DFT results

crystal & space group & method & result \\
\hline
SrCu & P6₃/mmc, #194 & DFT-LDA & volume 28.5 Å³/atom \\
Ga2AlN2P & Imm2 & HSE06 hybrid DFT & onset of strong absorption (10 per μm) 3.872 eV; reflectance at 589 nm 20.45 %; refractive index at 589 nm 2.651; extinction coefficient at 589 nm 0.020; refractive index at 193 nm 2.938; extinction coefficient at 193 nm 1.895 \\